Calculated properties

## Cd₇S₄SeTe₂ (Imm2)
r2SCAN results
volume: 28.4 Å³ per atom